{"formula": "K8I3Br4Cl", "sg": "R-3m", "xc": "r2SCAN+rVV10", "VB1–VB2 splitting [eV]": 0.00}
{"formula": "TlPO2F2", "sg": "Cmcm", "xc": "r2SCAN+rVV10", "VB1–VB2 splitting [eV]": 0.00}
{"formula": "Cu3Sb4Sc3", "sg": "No. 220", "xc": "r²SCAN", "VB1–VB2 splitting [eV]": 0.00}
{"formula": "O9P3Sb", "sg": "No. 20", "xc": "r²SCAN", "VB1–VB2 splitting [eV]": 0.00}
{"formula": "Ga2S2Te", "sg": "No. 9", "xc": "r²SCAN", "VB1–VB2 splitting [eV]": 1.07}
{"formula": "C15H11Cl2NO4", "sg": "No. 2", "xc": "r2SCAN+rVV10", "VB1–VB2 splitting [eV]": 0.15}
{"formula": "CaMgS2", "sg": "No. 123", "xc": "r²SCAN", "VB1–VB2 splitting [eV]": 0.00}
{"formula": "C24H30N4NiO2", "sg": "No. 2", "xc": "r2SCAN+rVV10", "VB1–VB2 splitting [eV]": 0.14}
{"formula": "BaGeO5Zr", "sg": "No. 15", "xc": "r²SCAN", "VB1–VB2 splitting [eV]": 0.00}
{"formula": "CsK2Mg2F7", "sg": "I4/mmm", "xc": "r²SCAN", "VB1–VB2 splitting [eV]": 0.00}
{"formula": "Ag4F7Rh", "sg": "No. 12", "xc": "r²SCAN", "VB1–VB2 splitting [eV]": 0.00}
{"formula": "MgTiO3", "sg": "P-1", "xc": "r²SCAN", "VB1–VB2 splitting [eV]": 0.07}
{"formula": "C18H20N2S2", "sg": "No. 2", "xc": "r2SCAN+rVV10", "VB1–VB2 splitting [eV]": 0.02}
{"formula": "Br4GaIn2K", "sg": "No. 10", "xc": "r2SCAN+rVV10", "VB1–VB2 splitting [eV]": 0.91}
{"formula": "CuInHfSe2S", "sg": "Cmcm", "xc": "r²SCAN", "VB1–VB2 splitting [eV]": 0.08}
{"formula": "Rb2LiPS4", "sg": "Fddd", "xc": "r2SCAN+rVV10", "VB1–VB2 splitting [eV]": 0.00}